Computed values

Q: What does MS-PBEl give for Au2Cu3NiGa2 [Amm2, No. 38] (at the lattice parameters of Au2Cu3NiSn2)?
A: The computed bandgap energy is 0.00 eV.

Q: What does LDA give for SiSe [Cm] (on the lattice of SiTe)?
A: The density of states N(E) averaged over approximately E_F ± 0.2 eV is 0.073 states/eV per atom.

Q: What does r2SCAN give for ZrGe4SiN8 [I-4] (remark: doubtful)?
A: The direction-averaged hole mass m_h (harmonic mean) is 2.740 mₑ.

Q: What does PET-OMat-S (machine-learned potential) give for CrHf2NbN4 [I-4m2, No. 119]?
A: The lowest zone-centre optic mode frequency (negative when imaginary) is 18.16 cm^-1.